Task: estimate the r2SCAN meta-GGA result for a Gd_Zn center in orthorhombic ordered Mg0.5Zn0.5O [Pmc21] (ordered alloy).
Answer: Bader charge of the Gd atom (defect charge +1) 2.08 e

Q: What does r2SCAN meta-GGA give for a Gd_Ta center in LiNbO3-type lithium tantalate?
A: The Bader charge of the Gd atom (defect charge +2) is 2.21 e and the Bader charge of the Gd atom (defect charge -2) is 2.20 e.